Simulation summary

Formula & Case & Method & Remark & Result \\
\hline
Langmuir–Hinshelwood step H2* + Cl* → HCl* + H* on Cl-precovered (6.9 Cl per nm²) Al/Rh-terminated RhAl(110) & simulation cell of 1.01 nm² in the surface plane & harmonic transition-state theory on r2SCAN+rVV10//rev-vdW-DF2 & the same calculation in rev-vdW-DF2 missed its lab check on clean surfaces' barriers & lg(k_f/s⁻¹) at 200 °C, site-normalised, unit coverages 3.0; lg(k_f/s⁻¹) at 300 °C, site-normalised, unit coverages 4.7; lg(k_f/s⁻¹) at 400 °C, site-normalised, unit coverages 5.9 \\
amorphous Ga-Zn mixed oxide with a molar Ga-to-Zn ratio of 2:1 & O atom (bonded to 2 Ga and 1 Zn; 2.90 Å from the defect) at an O vacancy holding two H (charge +2; as one H on metal and a hydroxyl; the missing O was bonded to 2 Ga and 1 Zn; nearest metals Ga at 1.7 Å, Zn at 2.0 Å, Ga at 2.5 Å, Zn at 2.9 Å and Ga at 3.1 Å) & HSE06 on r2SCAN geometries & such values missed their lab check; a learned potential made the glass; includes a lasting rearrangement of the glass & ¹⁷O quadrupolar coupling constant C_Q 6.13 MHz \\
amorphous Ga-Zn mixed oxide with a molar Ga-to-Zn ratio of 1:2 & interstitial H (charge +1) & r²SCAN & not checked against measurements; a learned potential made the glass; without the cell's charged background, about 0.2 eV higher per unit of positive charge; with the core hole its sign may differ; most sites include a lasting rearrangement of the glass & initial-state O 1s ⟨E_B(with defect) − E_B(without defect)⟩ over the same non-OH O atoms within 4 Å of the defect (average of 27 sites) 0.09 eV; lowest of 27 per-site averages of the initial-state O 1s XPS binding energy shift for non-hydroxyl oxygen within 4 Å of the defect, with respect to the same atoms in its absence -0.04 eV; initial-state chemical shift of the O 1s binding energy (average for O up to 4 Å from the defect, OH groups excluded, relative to their own defect-free values, upper end of the range over 27 sites) 0.21 eV \\
Al-terminated θ-CuAl2(001)/O-terminated α-quartz SiO2(0001) coincidence interface with W on the Al site & solute replacing Al, d = 3.2 Å from the interface plane, solute density 1/1.08 nm⁻², coincidence cell 3:5, twist 15°, ε(SiO2) = 3.5%, -0.4% & r²SCAN & not checked against measurements; an idealized interface, with no sites tried inside the SiO2; the partner has distorted & segregation energy relative to a substitutional site in bulk CuAl2 (negative = favorable segregation) -0.13 eV \\